Simulation summary

Crystal	Symmetry	Case	Method	Electron affinity [eV]
Ba3GeO	Pnma	(001) surface, 11.2 Å film	r2SCAN	1.6
Rb2NaP(10-10) surface	P63/mmc, hexagonal	9.1 Å film	sX-LDA	2.3